Computed values

## an adatom of Cr on free-standing monolayer phosphorene
hybrid DFT (HSE06) results
most stable charge with Fermi level in mid gap: 1 e
highest stable charge: 1 e
lowest stable charge: 0.00 e